First-principles data

Formula; Space group; System; Method; Remark; Result
Cd5MgS5Se; P31m; (10-10) surface plane, 12.4 Å film; r2SCAN+D3(BJ)-ATM; -; EA 4.10 eV
TiSiO4; Pmn21; -; SevenNet-l3i5 (machine-learned potential); without LO-TO splitting; ω_max(Γ) 857 cm-1
antifluorite Rh2P; -; (111) surface plane, 12.7 Å film; PET-OMAD-S (machine-learned potential); -; surface formation energy 1.93 J/m^2
Zr3Cu4Si2; P-62m; -; DFT (LDA); -; N(E) within ~0.4 eV of EF 0.419 states/eV per atom